Computed values

When Mg2Ni5P3 [Cmc21] is calculated with r2SCAN, the mean Bader charge (Mg) is 1.66 e, the mean Bader charge (Ni) is -0.12 e and the mean Bader charge (P) is -0.90 e. We ran r2SCAN on Ba2Pt2Ga [C2/c] and found that its mean Bader charge (Ba) is 1.20 e, its mean Bader charge (Pt) is -1.20 e and its mean Bader charge (Ga) is 0.00 e. We ran r2SCAN on antifluorite Mg2Si and found that its distance to the next valence band is 0.00 eV. We ran r²SCAN+rVV10 on C2H4O2N2 [P21/c] and found that its field gradient Vzz (C) is 3.38 ×10²¹ V/m², its field gradient's asymmetry (C) is 0.77, its field gradient Vzz (O) is -13.3 ×10²¹ V/m², its field gradient's asymmetry (O) is 0.49, its quadrupole coupling size (O) is 8.21 MHz and its highest NQR line (O) is 2.36 MHz.